Y5AgAl4 (P4/mmm)
functional: r²SCAN
resistivity × MFP, worst axis: 61.1 ×10⁻¹⁶ Ω m²

PdS2 (C2/m)
functional: r2SCAN+rVV10
energy above the hull (EAH): 57 meV atom⁻¹
cohesive energy: 3.82 eV/atom
density ρ: 5.02 g/cm3
observed: PdS2 (orthorhombic, Pbca): density 4.71 g/cm³

Ti2V2Ga3 (Cmmm)
functional: r²SCAN
lightness in the CIE L*a*b* color space: 79
a* (CIELAB colour): -1
colour coordinate b*: 7
chroma (C*ab): 7

MnPd6Al5 (Cmmm)
functional: r²SCAN
volume: 14.3 A^3/atom

Y7In3N2 (Cmmm)
functional: r²SCAN
mean Bader charge on yttrium atoms: 1.49 e
mean Bader charge on indium atoms: -2.09 e
mean Bader charge on nitrogen atoms: -2.07 e

RuOBr2 (Immm)
functional: r2SCAN+rVV10
dNN(Ru–O): 1.84 Å
dNN(Ru–Br): 2.53 Å

Rb2CeCuF8 (P-1)
functional: r2SCAN shifted to the HSE06 gap
direct absorption onset at α = 1 μm⁻¹: 3.27 eV
theoretical onset energy in excess of the band gap Eg: 0.13 eV
direct absorption onset at α = 10 μm⁻¹: 3.34 eV
absorption coefficient at 589 nm from direct transitions: 0.00 per μm
ideal solar cell efficiency for a 0.5 μm thick absorber with direct absorption only: 2.3 %

Mg3PdAg2 (P4/mmm)
functional: r²SCAN
mean Bader charge on magnesium atoms: 1.56 e
mean Bader charge on palladium atoms: -1.82 e
mean Bader charge on silver atoms: -1.43 e

Ca2Ni2Si (C2/c)
functional: r²SCAN
intensity reflection coefficient at 450 nm: 49 %
intensity reflection coefficient at 550 nm: 54 %
intensity reflection coefficient at 633 nm: 58 %
intensity reflection coefficient at 650 nm: 59 %

UGeI6 (C2/m)
functional: r2SCAN+rVV10
enthalpy of formation: -0.75 eV/atom

HgZnNiF6 (P-31c)
functional: r2SCAN+U
enthalpy of formation: -2.16 eV/atom

TbCo2Si2 (I4/mmm)
functional: r²SCAN
Co-site Vzz: -3.90 ×10²¹ V/m²
asymmetry parameter of the electric field gradient at Co: 0.00
magnitude of e²qQ/h at the Co site: 39.6 MHz
Co NQR frequency ν_NQR (highest line): 8.50 MHz
Si-site Vzz: 2.20 ×10²¹ V/m²
asymmetry parameter of the electric field gradient at Si: 0.00